First-principles data

La2Au3ZnGa4 [P-4m2]; r²SCAN; density of states N(E) averaged over approximately EF ± 0.4 eV: 0.439 states/eV per atom